DFT results

HSE06 ΔSCF on r2SCAN geometries predicts that an O atom (neighbours Ga at 1.90 Å (which has 4 O), Zn at 1.97 Å (4 O), In at 2.24 Å (5 O), In at 2.28 Å (6 O)) in a-InGaZnO<sub>4</sub> obtained at a quenching rate of 270 K ps⁻¹ (non-defective cell, melt-quench realization 8) (remark: not checked against measurements; a learned potential made the glass) has an O 1s BE shift vs. mean O BE of the defect-free film of 0.71 eV. HSE06 ΔSCF on r2SCAN geometries predicts that an O atom (of a hydroxyl; neighbours Zn at 1.99 Å (which has 4 O), In at 2.16 Å (6 O), Ga at 2.30 Å (5 O); H at 0.973 Å; 0.97 Å from the defect) at interstitial H (charge +1; as a hydroxyl; nearest metals Zn at 2.5 Å, In at 2.7 Å, Ga at 2.8 Å, Ga at 3.0 Å and In at 3.1 Å) in amorphous mixed oxide of indium, gallium and zinc in the atomic proportions 3:1:2 (remark: a learned potential made the glass; the structure isn't a minimum in HSE06; without the cell's charged background, about 0.2 eV higher per unit of positive charge) has an O 1s BE shift vs. mean O BE of the defect-free film of 1.80 eV. r2SCAN ΔSCF on r2SCAN+rVV10 geometries predicts that an O atom (bonded to H and C, and to Zr of the surface; donating an H bond to O) of intact adsorbed iPrOH on hydroxylated (-111) surface of monoclinic ZrO<sub>2</sub> with 4.5 bridging OH groups per nm² (adsorbed at a surface density of 0.75 × 10¹⁴ per cm²) (remark: not checked against measurements; a bond of the surface opens) has a core-level O 1s binding-energy shift (relative to O bonded to H and C in gaseous iPrOH) of -1.44 eV, an initial-state part of the O 1s shift (relative to O bonded to H and C in gaseous iPrOH) of 0.75 eV and a final-state (screening) part of the O 1s shift (relative to O bonded to H and C in gaseous iPrOH) of -2.19 eV. HSE06 ΔSCF on r2SCAN geometries predicts that Be on Si's site in α-quartz SiO2 (P3221) (charge -2, atom: O with 1 Si at 1.55 Å and 1 Be at 1.64 Å, 1.6 Å from the defect) (remark: such values missed their lab check) has an O 1s binding energy shift with respect to the pristine bulk of -4.40 eV. r2SCAN ΔSCF predicts that Zr on Hf's site next to interstitial H in monoclinic HfO2 (P21/c) (charge -1, atom: O with 3 Hf at 2.09 to 2.29 Å and 1 Zr at 2.26 Å, 2.2 Å from the defect) (remark: such values missed their lab check) has an O 1s BE shift referenced to the same crystallographic site in the pristine host of -0.58 eV, an O 1s core-level shift with respect to the site-averaged pristine bulk value of -0.33 eV, an O 1s initial-state CLS vs. the equivalent site in defect-free bulk of -0.51 eV and a final-state term of the O 1s CLS (referenced to the equivalent site in the defect-free bulk) of -0.07 eV. HSE06 ΔSCF gives an O atom (bonded to 2 Si at 1.61 Å with an angle of 142°; 2.5 Å into the amorphous SiO2 from the interface) in a stack of SiO2 on Si(001) (model 4) (remark: atoms' shifts narrowly missed their lab check; one small model of the interface) a core-level shift (CLS) of O 1s from its mean binding energy at interior sites of the amorphous SiO<sub>2</sub> of -0.21 eV. LAK ΔSCF on r2SCAN geometries predicts that an O atom (of a hydroxyl; neighbours Zn at 2.02 Å (which has 4 O), In at 2.29 Å (6 O), Zn at 2.32 Å (5 O); H at 0.970 Å; 0.97 Å from the defect) at interstitial H (charge +1; as a hydroxyl; nearest metals Zn at 2.3 Å, Zn at 2.6 Å, Zn at 2.7 Å, In at 2.8 Å and In at 2.8 Å) in amorphous In-Ga-Zn oxide (In:Ga:Zn = 4:2:3) (remark: a learned potential made the glass; without the cell's charged background, about 0.2 eV higher per unit of positive charge) has an O 1s BE shift vs. mean O BE of the defect-free film of 1.93 eV. PBEsol ΔSCF on r2SCAN+rVV10 geometries predicts that an O atom (bonded to 2 Si of the surface) of reacted O3 (split into O (on Si) and O2 (on Ge and Si)) on dimerized (100) surface of Si<sub>0.5</sub>Ge<sub>0.5</sub> with (2×1) periodicity and one hydrogen atom adsorbed on each dimer atom (adsorbed at a surface density of 0.82 × 10¹⁴ per cm²) (remark: not checked against measurements; one random arrangement of the alloy; other products may be lower) has an O 1s binding energy shift relative to O bonded to O in gas-phase O<sub>3</sub> of -5.75 eV. LAK ΔSCF on r2SCAN geometries gives an O atom (neighbours Ga at 1.85 Å (which has 4 O), Ga at 1.89 Å (4 O), Ga at 2.05 Å (5 O); 3.57 Å from the defect) at an O vacancy (charge 0; the missing O was bonded to 2 Ga; nearest metals Ga at 1.3 Å, Ga at 1.6 Å, Ga at 3.0 Å, Ga at 3.5 Å and Ga at 3.7 Å) in amorphous Ga2O3 (remark: not checked against measurements; a learned potential made the glass; includes a lasting rearrangement of the glass) an O 1s BE shift vs. mean O BE of the defect-free film of -0.23 eV. PBEsol ΔSCF on r2SCAN geometries gives a Cu interstitial defect (Cu<sub>i</sub>) in alpha-Al<sub>2</sub>O<sub>3</sub> (charge +1, atom: O with 4 Al at 1.88 to 2.05 Å and 1 Cu at 2.06 Å, 2.1 Å from the defect) (remark: such values missed their lab check) an O 1s binding energy shift with respect to the pristine bulk of 0.41 eV. r2SCAN ΔSCF on HSE06 geometries predicts that an O atom (bonded to 1 H at 0.97 Å and 2 Hf at 2.12 to 2.15 Å; bonded to the added H; 0.6 Å into the monoclinic HfO2 from the interface) at an O vacancy with added 2 H (charge +2; 0.9 Å into the monoclinic HfO2 from the interface) in a stack of amorphous SiO<sub>2</sub> with a monoclinic HfO<sub>2</sub>(001) overlayer (remark: atoms' shifts narrowly missed their lab check; one small model of the interface) has a ΔE<sub>B</sub>(O 1s) relative to the same atom in the defect-free system of 3.05 eV. LAK ΔSCF on r2SCAN geometries predicts that an O atom (of a hydroxyl; neighbours Zn at 1.98 Å (which has 3 O), Zn at 2.06 Å (5 O), In at 2.27 Å (7 O); H at 0.972 Å; 0.97 Å from the defect) at interstitial H (charge -1; as a hydroxyl; nearest metals Zn at 2.4 Å, Zn at 2.5 Å, Zn at 2.5 Å, Zn at 2.5 Å and Zn at 2.6 Å) in amorphous In-Zn oxide (In:Zn = 1:5) (remark: a learned potential made the glass; it may ionize in a larger cell; metals trap two of the electrons, and in HSE06 such forms are almost never as stable as charge +1; without the cell's charged background, about 0.2 eV higher per unit of positive charge) has an O 1s BE shift vs. mean O BE of the defect-free film of 1.41 eV.